CsCu2F7 (space group C2/c) | r²SCAN | mean Bader basin volume (Cs): 33.6 Å³ | mean Bader basin volume (Cu): 8.4 Å³ | mean Bader basin volume (F): 14.8 Å³
CdCoPu2O8 (space group Cmmm) | r²SCAN+U shifted to the HSE06 gap | onset of direct absorption at 10 per μm: 2.15 eV | direct absorption at 589 nm: 0.00 per μm | efficiency of an ideal solar cell 0.5 μm thick by direct absorption: 19.0 %
Mn2VGe (space group Fm-3m) | r²SCAN | mean Bader charge (Mn): 0.19 e | mean Bader charge (V): 0.61 e | mean Bader charge (Ge): -0.99 e
In6Ga5Sn (space group C2/m) | r²SCAN | interband ε2 (3 eV): 8.1 | interband ε2 (5 eV): 1.5